Calculated properties

| formula | case | functional | remark | thermochemical onset at 0 K [eV] |
|---|---|---|---|---|
| gas-phase dissociative ionization e⁻ + RuCpEt → RuEt + Cp⁺ + 2 e⁻ | - | CCSD(T)//ωB97X-D3(BJ) | not checked against measurements; a large triples correction; a species has a lower, rearranged form | 13.00 |
| gas-phase dissociative ionization e⁻ + Cu(acac)(NMe3) → Cu(NMe3)⁺ + acac + 2 e⁻ | acac: acetylacetonato | ωB97M-V//ωB97X-D3(BJ) | not checked against measurements | 9.56 |
| gas-phase dissociative electron attachment e⁻ + InCl2(iPr-amd) → InCl2 + iPr-amd⁻ | iPr-amd: N,N'-diisopropylacetamidinato | B2GP-PLYP-D3(BJ)//ωB97X-D3(BJ) | not checked against measurements | 1.87 |
| the gas-phase ion-pair formation e⁻ + SbCl3(PMe3) → SbCl2(PMe3)⁺ + Cl⁻ + e⁻ | - | r²SCAN-D4//ωB97X-D3(BJ) | not checked against measurements | 5.68 |
| the gas-phase dissociative ionization e⁻ + La(NMe2)3 → La(NMe2)2⁺ + NMe2 + 2 e⁻ | - | ωB97M-V//ωB97X-D3(BJ) | not checked against measurements | 8.00 |
| the gas-phase dissociative electron attachment e⁻ + Mg(EtCp)F → Mg(EtCp) + F⁻ | - | B2GP-PLYP-D3(BJ)//ωB97X-D3(BJ) | not checked against measurements | 2.71 |
| gas-phase dissociative electron attachment e⁻ + GeMe2(NMe2) → GeMe(NMe2) + CH3⁻ | - | CCSD(T)//ωB97X-D3(BJ) | not checked against measurements | 1.38 |
| gas-phase dissociative electron attachment e⁻ + BCpMe2 → BMe2 + Cp⁻ | - | PBE0-D3(BJ)//ωB97X-D3(BJ) | not checked against measurements | 1.80 |
| gas-phase ion-pair formation e⁻ + TiCl3(Me-amd) → TiCl3⁻ + Me-amd⁺ (rearranged) + e⁻ | Me-amd: N,N'-dimethylacetamidinato | r²SCAN-D4//ωB97X-D3(BJ) | not checked against measurements | 10.06 |
| gas-phase dissociative electron attachment e⁻ + SiF(NMe2)2 → Si(NMe2)2 + F⁻ | - | CCSD(T)//ωB97X-D3(BJ) | not checked against measurements | 1.29 |